- Sb2Ga2STe3Se2 [Cm]: r²SCAN+D3(BJ) avg. distance from Se to its 2 NNs 2.633 Å, avg. distance from Te to its 2 NNs 2.811 Å
- Au4Bi4O4Se3S [Imm2]: r²SCAN avg. distance from Se to its 2 NNs 2.510 Å
- Ga2Te2Se [Cc]: HSE06 avg. distance from Se to its 2 NNs 2.359 Å, avg. distance from Te to its 2 NNs 2.659 Å
- Tl2SeSO4F2 [Pm]: HSE06 avg. distance from Se to its 2 NNs 1.641 Å, avg. distance from S to its 2 NNs 1.464 Å
- TlSeO2F [P21/m]: HSE06 avg. distance from Se to its 2 NNs 1.642 Å